Simulation summary

According to PBE0-D3(BJ), the gas-phase reaction ReF4 → ReF3 + F has a Re-F bond length to the leaving ligand in the reactant of 1.850 Å, a summed Wiberg-Mayer bond order to the departing ligand of 0.77, a relaxed force constant of the breaking bond of 489 N/m, a q_Bader(leaving ligand) in the reactant of -0.62 e and an electronic bond dissociation energy without fragment relaxation of 551 kJ/mol.

According to DFT (r2SCAN), O-doped Cu(111)/bcc Ta(110) coincidence interface (one solute atom per 0.78 nm², matched at 14:10 surface cells, rotated by 10.2°, Ta strained by 3.1% and -2.7%) (remark: not checked against measurements; an idealized interface, with no sites tried inside the Ta; the conductor would break within itself first) has an interstitial-solute segregation energy to the Cu fracture surface from bulk copper (negative for favorable segregation) of -1.87 eV.